DFT (LDA) predicts that the point defect Sn(Bi) in BiK2ScTe4 in P2/m, monoclinic (1/4 substitution) (remark: doubtful: it includes the strain energy of another functional's geometry) has a substitution energy of 0.31 eV.
r2SCAN+rVV10 predicts that the point defect Br(Pb)^× in BaBr2HgO2Pb in Cm, monoclinic (28-atom supercell, referenced to the pure elements) has an energy of formation of 4.08 eV.
DFT (r2SCAN) predicts that the (110) face of Al3AuY4 in P4/mmm, tetragonal (t_film = 12.6 Å) has a DOS within ~0.2 eV of E_F of 0.565 states/eV per atom.
hybrid DFT (HSE06) gives the point defect Pd(Ga) in Ga2S2Te in I4_1md, tetragonal (1/12 substitution) a calculated maximum bandgap in the neighbourhood of the Fermi energy of 1.828 eV, a calculated electronic gap between occupied and empty levels of 0.663 eV, a net spin magnetic moment per cell of 1 μB and a largest on-site spin moment of 0.372 μB.
DFT (r2SCAN) predicts that the (001) face of NaHF2 (sodium bifluoride) in Pnnm, orthorhombic (t_film = 5.2 Å) has a valence band maximum below the vacuum level of 8.19 eV.
BEEF-vdW predicts that a neutral Nb vacancy (site 2 of 4) in Nb3As2P in Imm2 (36-atom cell, from the pure elements) (remark: doubtful: it includes the strain energy of another functional's geometry) has an energy of formation of 4.10 eV.
r2SCAN+rVV10 gives the point defect Sn(V) in NiO4V in Imma, orthorhombic (1/6 substitution) a calculated electronic gap between occupied and empty levels of 0.000 eV.
hybrid DFT (HSE06) gives ordered In0.25Al0.125Ga0.625As0.75Sb0.25 in P3m1, trigonal (intermediate pair configuration) (remark: doubtful: it includes the strain energy of another functional's geometry) a defect pairing energy (negative when pairing is favourable) of -0.139 eV.
DFT-PBEsol predicts that the (001) face of NiRhY4 in C2/c, monoclinic (t_film = 5.0 Å) has a work function of 3.03 eV.
RPA@r2SCAN gives Co3Ge2Si2 in Cm, monoclinic (remark: doubtful: the cell and its end members may not have kept one structure) a Co3Ge4–Co3Si4 mixing energy (C2/m endmembers as reference) of 13.11 meV/atom.
DFT-PBEsol predicts that the point defect Er(Mg) in magnesium aluminate spinel (1/8 substitution) has a substitution energy of 1.15 eV.
hybrid DFT (HSE06) predicts that P substituting for Cu in T′-La2CuO4 in I4/mmm (1 in 5) has a DOS within ~0.4 eV of E_F of 0.081 states/eV per atom.
vdW-DF predicts that Al4CuNiRuW in Fmm2, orthorhombic has a DOS within ~0.4 eV of E_F of 0.353 states/eV per atom.
vdW-DF2 gives BaGd2O5Pd in P4/mbm, tetragonal a largest on-site spin moment of 6.740 μB.
DFT (r2SCAN) gives the (100) face of AlCCo2Y in Cmcm, orthorhombic (t_film = 3.8 Å) a mean nearest-neighbour (NN) spacing of 1.998 Å, a distance between the top and bottom atomic planes of the slab of 2.592 Å and a minimum atomic pair distance r_min of 1.707 Å.
DFT (r2SCAN) predicts that the (101) face of Al2BaTe4 in P4/nbm, tetragonal (t_film = 7.8 Å) has a surface energy σ of 0.47 J/m2.